According to PBE, AlNbO4 in Cmcm has a ΔE_f of -2.7 eV atom⁻¹.